First-principles data

Al1 Ga2 Pt4 Y1 (R-3m, No. 166); DFT-r2SCAN; calculated E_gap: 0.0 eV
Ge1 In1 Sr1 (Pnma, No. 62); DFT-r2SCAN; worst-axis resistivity scaling figure of merit ρ0 × λ: 77.1 ×10⁻¹⁶ Ω m²
Br6 Na1 Ru1 Tl1 (C2, No. 5); r²SCAN+rVV10; me*: 11.00 m_0
YScCu2Sn2 (P3m1); DFT-r2SCAN; worst-axis resistivity scaling figure of merit ρ0 × λ: 123 ×10⁻¹⁶ Ω m²